Calculations on MnV₃O₈ [C2, No. 5] with r2SCAN+U yield a modulus of rigidity (G) of 9.0 GPa, a modulus of elasticity in tension of 15.3 GPa, a Poisson coefficient of -0.15, a density of 2.03 g/cm3, a bulk modulus B of 3.4 GPa and a universal elastic anisotropy index of 1.3.
Calculations on Mg₃Mn₂O₈ [Cmce, No. 64] with r2SCAN+U yield a modulus of rigidity (G) of 68.7 GPa, a modulus of elasticity in tension of 174 GPa, a Poisson coefficient of 0.26, a density of 3.68 g/cm3, a bulk modulus B of 121 GPa and a universal elastic anisotropy index of 0.07.